{"formula": "Ga-Zn-O in the amorphous phase (Ga:Zn at. ratio 1:5)", "case": "Zn atom (bonded to 5 O; to 4 O without the defect; 2.74 Å from the defect) at interstitial H (charge -1; as a hydroxyl; nearest metals Zn at 2.5 Å, Zn at 2.6 Å, Zn at 2.7 Å, Zn at 2.8 Å and Zn at 2.9 Å)", "xc": "DFT-r2SCAN", "remark": "not checked against measurements; a learned potential made the glass; metals trap two of the electrons, and in HSE06 such forms are almost never as stable as charge +1; includes a lasting rearrangement of the glass; without the cell's charged background, about 0.2 eV higher per unit of positive charge; with the core hole its sign may differ", "initial-state Zn 1s binding-energy shift (relative to its element's mean in the defect-free film) [eV]": -0.33, "initial-state Zn 1s binding-energy shift (relative to the same atom without the defect) [eV]": -0.35}
{"formula": "In-Ga-Zn oxide (amorphous, 1:1:2 metal atomic ratio)", "case": "Zn atom (bonded to 4 O and 1 H; to 4 O without the defect; 1.75 Å from the defect) at an O vacancy holding one H (charge -1; as H on metal; the missing O was bonded to 1 Ga and 2 Zn; nearest metals Zn at 1.6 Å, Ga at 1.7 Å, Zn at 2.1 Å, Zn at 3.2 Å and Ga at 3.3 Å)", "xc": "DFT-r2SCAN", "remark": "not checked against measurements; a learned potential made the glass; it may ionize in a larger cell; metals trap two of the electrons, and in HSE06 such forms are almost never as stable as charge +1; without the cell's charged background, about 0.2 eV higher per unit of positive charge; with the core hole its sign may differ", "initial-state Zn 1s binding-energy shift (relative to its element's mean in the defect-free film) [eV]": -0.13, "initial-state Zn 1s binding-energy shift (relative to the same atom without the defect) [eV]": -0.09}
{"formula": "a-InGaZnO4 model prepared by cooling at 3 K/ps", "case": "Zn atom (neighbours O at 1.92, 1.99, 2.04 and 2.16 Å; nearest metal In at 2.80 Å), sample 6, generated by quenching, no defect introduced", "xc": "DFT-r2SCAN", "remark": "not checked against measurements; a learned potential made the glass", "initial-state Zn 1s binding-energy shift (relative to its element's mean in the defect-free film) [eV]": 0.26}
{"formula": "amorphous In-Ga-Zn oxide (In:Ga:Zn = 1:3:2)", "case": "Zn atom (bonded to 4 O; 2.92 Å from the defect) at an O vacancy (charge +2; the missing O was bonded to 1 In and 2 Ga; nearest metals Ga at 2.4 Å, In at 2.5 Å, Ga at 2.5 Å, Zn at 2.9 Å and Zn at 3.3 Å)", "xc": "DFT-r2SCAN", "remark": "not checked against measurements; a learned potential made the glass; without the cell's charged background, about 0.2 eV higher per unit of positive charge; with the core hole its sign may differ", "initial-state Zn 1s binding-energy shift (relative to its element's mean in the defect-free film) [eV]": -0.25, "initial-state Zn 1s binding-energy shift (relative to the same atom without the defect) [eV]": 0.14}
{"formula": "In-Zn-O in the amorphous phase (In:Zn at. ratio 1:5)", "case": "Zn atom (neighbours O at 1.84, 1.86 and 1.93 Å; nearest metal Zn at 2.73 Å; 2.46 Å from the defect) at an O vacancy (charge +2; the missing O was bonded to 1 In and 3 Zn; nearest metals Zn at 2.0 Å, Zn at 2.2 Å, Zn at 2.5 Å, In at 2.6 Å and In at 3.3 Å)", "xc": "DFT-r2SCAN", "remark": "not checked against measurements; a learned potential made the glass; without the cell's charged background, about 0.2 eV higher per unit of positive charge; with the core hole its sign may differ", "initial-state Zn 1s binding-energy shift (relative to its element's mean in the defect-free film) [eV]": 1.12, "initial-state Zn 1s binding-energy shift (relative to the same atom without the defect) [eV]": 1.29}
{"formula": "Ga-Zn-O in the amorphous phase (Ga:Zn at. ratio 1:1)", "case": "Zn atom (neighbours O at 1.86, 1.88 and 1.89 Å; nearest metal Zn at 2.98 Å; 2.13 Å from the defect) at an O vacancy (charge +2; the missing O was bonded to 4 Zn; nearest metals Zn at 1.8 Å, Zn at 2.1 Å, Zn at 2.4 Å, Zn at 2.5 Å and Ga at 3.0 Å)", "xc": "DFT-r2SCAN", "remark": "not checked against measurements; a learned potential made the glass; without the cell's charged background, about 0.2 eV higher per unit of positive charge; with the core hole its sign may differ", "initial-state Zn 1s binding-energy shift (relative to its element's mean in the defect-free film) [eV]": 0.59, "initial-state Zn 1s binding-energy shift (relative to the same atom without the defect) [eV]": 0.60}
{"formula": "amorphous In-Ga-Zn oxide (In:Ga:Zn = 2:1:3)", "case": "Zn atom (bonded to 4 O; 2.42 Å from the defect) at an O vacancy (charge +2; the missing O was bonded to 2 Ga and 2 Zn; nearest metals Ga at 2.1 Å, Zn at 2.2 Å, Zn at 2.4 Å, Ga at 2.4 Å and Zn at 3.2 Å)", "xc": "DFT-r2SCAN", "remark": "not checked against measurements; a learned potential made the glass; without the cell's charged background, about 0.2 eV higher per unit of positive charge; with the core hole its sign may differ", "initial-state Zn 1s binding-energy shift (relative to its element's mean in the defect-free film) [eV]": -0.04, "initial-state Zn 1s binding-energy shift (relative to the same atom without the defect) [eV]": 0.62}
{"formula": "amorphous In-Zn oxide (In:Zn = 1:3)", "case": "Zn atom (bonded to 4 O; 3.42 Å from the defect) at an O vacancy (charge 0; the missing O was bonded to 1 In and 3 Zn; nearest metals Zn at 1.8 Å, Zn at 1.9 Å, In at 2.2 Å, Zn at 2.8 Å and Zn at 3.4 Å)", "xc": "DFT-r2SCAN", "remark": "not checked against measurements; a learned potential made the glass; with the core hole its sign may differ", "initial-state Zn 1s binding-energy shift (relative to its element's mean in the defect-free film) [eV]": -0.05, "initial-state Zn 1s binding-energy shift (relative to the same atom without the defect) [eV]": 0.03}